DFT results

Crystal, Space group, System, Functional, Remark, Result
zinc-blende GaAs, F-43m, "Cu on Ga's site next to interstitial Li, in its lowest form at each charge", DD-r²SCAN, -, "Ω_rel at q = 0 1.3 Å3; lowest (most negative or least positive) strain derivative of the formation energy among defect orientations, (001) biaxial tension, q = 0 -7 meV/%; (dE_f/dε_∥)_max over orientations, (001) biaxial strain, tension positive, q = 0 -7 meV/%; strain derivative of the defect formation energy for uniaxial stress along [110] (tensile strain positive), charge state 0, minimum over defect orientations -25 meV/%; rate of change of the formation energy with uniaxial-stress tensile strain along [110], q = 0, highest value over orientations 18 meV/%"
antiparallel bilayer of GaSe-type InS sliding from AbbA BaaB to AbbA CbbC stacking, -, "sites labeled bottom to top, uppercase for anions and lowercase for cations", r²SCAN+rVV10, -, a (constrained to the monolayer lattice constant aML) 3.856 Å
Au, "Fm3̄m, No. 225", substitutional Pb solute on the Au site at a coherent (111) twin boundary, r²SCAN (VASP), this method missed its lab check, Δγ per 1% of sites (dilute random solution estimate) -1.2 mJ/m²
Al₇BN₈, "Cm, No. 8", "substitutional carbon on the boron site (C_{B}), ordered alloy", r²SCAN, -, Bader charge of the C atom in charge state -2 -0.12 e
reaction TiCpCl3(g) + 7/2 SiH3CH3(g) → TiSi2(s) + 3/2 SiCl2(g) + 17/4 C2H2(g) + 35/4 H2(g), -, -, ωB97M(2) with measured sublimation enthalpies and rev-vdW-DF2's formation energy of the solid, the same calculation in ωB97M-V missed its lab check, heat of reaction at 298 K (ΔH) 13.50 eV
polar o-Hf₀.₅Zr₀.₅O₂ co-doped with cation-site Ta (12.5%) and anion-site N (6.25%), -, "fully relaxed, one Hf₁₄Zr₁₄Ta₄O₆₀N₄ SQS, uniform shift-across (SA) switching path through Pbcm, O passing through the cation planes", HSE06 on r²SCAN+rVV10 geometries, -, calculated E_gap (at the transition state) 4.42 eV
"the aqueous oxidation of the Si-Si bond of Si(OH)2-Si on an edge of a ten-atom cage cut from silicon and capped with H, as on a (100) face (a cluster model of silicon) by H2O2 with HF", -, "3 further explicit waters, etchant at 1 mol/L, its parts already together, multistep oxidation", ωB97M-V/SMD//B3LYP-D4, this method missed its lab check, "ΔE_elec of the reactant complex vs. separated reactants -47.1 kJ/mol; ΔEel(separated reactants → TS1, Si–O formation + H transfer) 4.5 kJ/mol; electronic energy ΔE of the addition intermediate referenced to the free reactants -1.2 kJ/mol; electronic energy of the second transition state relative to the separated reactants (Si-O forms, Si-Si breaks, O-O breaks and 2 H transfers) 24.4 kJ/mol; electronic energy of the exit-channel complex relative to the separated-reactant asymptote -569.8 kJ/mol"
gas-phase dissociative ionization e⁻ + Sb(SMe)3 → Sb(SMe)2⁺ + SMe + 2 e⁻, -, -, B2GP-PLYP-D3(BJ)//ωB97X-D3(BJ), not checked against measurements, thermochemical threshold Eth(0 K) 9.18 eV
second intermediate of Si-O bond breaking in the aqueous etching of SiO₂ by HF (modeled with the Si(OH)₂F-OSi(OH)₃ cluster), -, "2 further explicit waters, etchant at 1 mol/L, associative path; at this point: adduct", ωB97M-V/SMD//B3LYP-D4, -, bond order (Wiberg) of the Si–O linkage to the departing fragment 0.38; central Si atomic charge (IAO) 1.99 e; IAO atomic charge on the departing O atom -0.86 e
α-Al₂O₃(0001) slab with a fluorinated surface holding 10.2 F per nm², -, "ligand transfer F* + B(CH3)3 → CH3* + BF(CH3)2, which hands CH3 to a top Al atom (originally bonded to 2 O and 2 F), 1.37 nm² supercell", ωB97M-V//r²SCAN+rVV10, not checked against measurements; the starting site has a lower form, "pre-reaction adsorption energy, negative for a bound state -0.41 eV; ΔE_rxn (separated reactants → separated products) 0.04 eV; E(adsorbed products) − E(separated reactants) -0.26 eV; E_des of the gaseous product 0.30 eV"
a-In–Ga–Zn–O with cation ratio In:Ga:Zn = 3:1:1, -, "O atom (bonded to 4 In; to 3 In, 1 Ga and 1 Zn without the defect; 1.73 Å from the defect) at an O vacancy (charge +2; the missing O was bonded to 4 In; nearest metals In at 2.2 Å, In at 2.4 Å, In at 2.5 Å, In at 2.8 Å and Zn at 3.3 Å)", HSE06 on r²SCAN geometries, "such values missed their lab check; a learned potential made the glass; includes a lasting rearrangement of the glass; the sign means little, as η is near 1", ¹⁷O quadrupolar coupling constant C_Q 1.01 MHz
bare (111)-oriented copper surface, -, "Si atom (bonded to O and 3 C) of intact adsorbed SiMe3(OH), at a coverage of 1.14/nm²", r²SCAN ΔSCF on r²SCAN+rVV10 geometries, "its lab check passed, but had no case like this; the hole is probably overscreened in this small cell", "Si 2p3/2 binding energy (referenced to the Fermi level, calibrated to one measured line) 101.35 eV"
HfZrO4, Pc, "Si on Hf's site next to Sr on Hf's site, polar orthorhombic phase, Hf and Zr in alternate (001) planes, charge -1, spin 1/2, about C1 symmetry, nucleus: Zr with 7 O at 2.05 to 2.27 Å, 2.27 Å from the atom with the most spin", r²SCAN on HSE06 geometries, this charge is never the stable one, CQ(⁹¹Zr) -43.7 MHz; local spin population from Voronoi analysis -0.011 electrons
amorphous Ga-Zn-O with Ga:Zn = 2:1, -, "O atom (bonded to 1 Ga and 2 Zn; 3.00 Å from the defect) at interstitial H (charge -1; as a hydroxyl; nearest metals Ga at 2.5 Å, Zn at 2.5 Å, Zn at 2.5 Å, Ga at 3.0 Å and Ga at 3.0 Å)", HSE06 on r²SCAN geometries, such values missed their lab check; a learned potential made the glass; metals trap two of the electrons; includes a lasting rearrangement of the glass, ¹⁷O quadrupolar coupling constant C_Q -4.50 MHz
α-cristobalite SiO2(101) with 4.9 single silanols per nm², -, "band of the Si-O stretch of OH bonded to Si (mixed with the motion of the slab's own bonds; bend of OH bonded to Hf and Si; 6 modes per cell) at the reacting site after the step O-H* + Hf(OiPr)4 → O-Hf(OiPr)3* + iPrOH, 1.6 nm² cell", r²SCAN+rVV10, the product may have lower forms, mean length of the bonds involved in the stretch 1.619 Å; bond-projected interatomic force constant in Cartesian coordinates 27.8 eV/Å²; relative contribution of the named vibration to the band 49 %
*AlCl₃ + *NiCl₂ → *AlCl₄ + *NiCl on Al-terminated NiAl(100), -, -, RPBE//rev-vdW-DF2, this method puts whole depositions too far uphill, ΔEr (each adsorbed species calculated separately) 0.32 eV
gas-phase N₂H₄ activation by Pt(CH₂CHCH₂)₂ through oxidative addition to yield Pt(CH₂CHCH₂)₂(NH₂)₂, -, -, transition-state theory with Eckart tunneling on ωB97M-V//ωB97X-D3(BJ), this method missed its lab check on rates; spin-contaminated; may be far slower at low pressure, decadic logarithm of the reaction rate constant in cm³ per molecule per second at 100 °C in the high-pressure limit -45.5; decadic logarithm of the reaction rate constant in cm³ per molecule per second at 200 °C in the high-pressure limit -38.8; decadic logarithm of the reaction rate constant in cm³ per molecule per second at 300 °C in the high-pressure limit -34.3; decadic logarithm of the reaction rate constant in cm³ per molecule per second at 400 °C in the high-pressure limit -31.2
extra W atom in amorphous hydrogenated SiC (SiC:H) containing 42% H, -, "total cell charge 0, mean over cells of the lowest-energy site", r²SCAN+rVV10 on r²SCAN geometries, not checked against measurements; the glass is a bond-switching model, insertion energy relative to bulk W 3.12 eV; dissolution energy with respect to a free W atom -5.24 eV
"hydroxylated monoclinic ZrO2(-111), with 4.5 bridging OH per nm²", -, "surface Zr atom (bonded to 7 O, and to F of the adsorbate; 1.7 Å below the adsorbate-free surface's top heavy atom) beside intact adsorbed BF3, coverage 0.75 per nm²", HSE06 ΔSCF on r²SCAN+rVV10 geometries, "its lab check passed, but had no case like this; its calibration, in a metal, may not carry over; a bond of the surface opens; less sure for a transition metal in a compound", "Zr 3d5/2 binding energy (referenced to the vacuum level of the adsorbate-free surface, calibrated to one measured line) 186.47 eV"
"oxidative addition of CH₃OH to Rh(C₂H₄)(acac) in the gas phase, giving RhH(C₂H₄)(CH₃O)(acac)", -, acac: acetylacetonate, PW6B95-D3(BJ)//ωB97X-D3(BJ), the same calculation in ωB97M-V missed its lab check on transition metals' reaction enthalpies, ΔH_rxn at 298 K -26.1 kJ/mol
Si on C's site near the interface of Al2O3 on 4H-SiC(0001), -, "0.5 Å into the 4H-SiC from interface 2, the C face, (000-1), of 4H-SiC against Al2O3, at a site bonded to 1 O + 3 Si, Fermi level at the VBM of 4H-SiC, against Si and graphite", HISS, one site in one model; involves a charge that breaks a bond of the interface's own; not checked against measurements, defect formation energy E_f for q = -2 4.79 eV
Ru(0001) with no preadsorbed species, -, "band of the symmetric Ru-Si stretch of SiH bonded to three Ru (one mode per cell) at the reacting site before the step SiH3* → SiH2* + H* (earlier: SiH4 dissociates at its bond to H), 1.0 nm² surface cell", GGA-PBEsol, "not checked against measurements; other bonds also changed, which the equation doesn't show", out-of-plane IR intensity per cell 3.6 km/mol
4H-SiC, -, "fluorine-carbon pair (Fᵢ–Cᵢ), 4H polytype, charge -3, atom: F with 4 Si at 1.89 to 1.98 Å and 7 C at 2.30 to 2.43 Å, part of the defect", PBEsol ΔSCF on r²SCAN geometries, "such values missed their lab check, which had only other elements", F 1s core-level binding energy shift relative to substitutional F on the C site in charge state +1 -3.10 eV
"initially bare monoclinic HfO2(-111), then modified (O replaced by 2 Br: 5.3 per nm²)", -, "recoil ejection of HfBr2 from the surface, kick along the outward normal to the group HfBr2 as a whole, which has 3 Hf-Br and 1 Hf-O bonds to the surface and whose Hf lies 2.07 Å below the highest atom, 1.31 nm² cell at 0 K, one trajectory after a recoil of 12.2 eV, the departing fragment being the kicked atoms with any ligands that hung on them, less any that have broken away", r²SCAN molecular dynamics, "may be off, as the trajectory didn't conserve energy well", rise of the departing fragment at 20.04 fs 0.51 Å; rise of the departing fragment at 44.04 fs 1.05 Å; rise of the departing fragment at 71.81 fs 1.55 Å; rise of the departing fragment at 101.64 fs 2.01 Å; rise of the departing fragment at 139.95 fs 2.51 Å; rise of the departing fragment at 179.47 fs 3.02 Å